First-principles data

When Zr diffusion in the Mo bulk is calculated with RPBE (remark: the same calculation in r2SCAN missed its lab check), the migration energy of the Zr–vacancy pair on Mo sites is 1.30 eV.